DFT results

Compound & System & Method & Shortest bond from adsorbate N to surface Ti [Å] & Largest C-N bond length change upon adsorption [Å] & Largest C-H bond length change upon adsorption [Å] \\
\hline
HNEt2 adsorbed on bare TiN(100) & coverage 0.86 per nm², intact & r²SCAN+rVV10 & 2.35 & 0.024 & -0.013 \\